DFT results

* epsilon-InAu3: isotropic Eliashberg theory in r²SCAN superconducting temperature by isotropic Eliashberg theory in r2SCAN 1.0 K
* B1 NbC: isotropic Eliashberg theory in r²SCAN superconducting temperature by isotropic Eliashberg theory in r2SCAN 16.3 K; vs experiment: superconducting temperature = 11 K (B1, near-stoichiometric, C/Nb 0.98-1.00)